Computed values

- Hf diffusion along the Σ5(310)[001] STGB in fcc Rh: RPBE (remark: the same calculation in r2SCAN missed its lab check) segregation energy from its most stable site in bulk Rh (negative if bound) -0.65 eV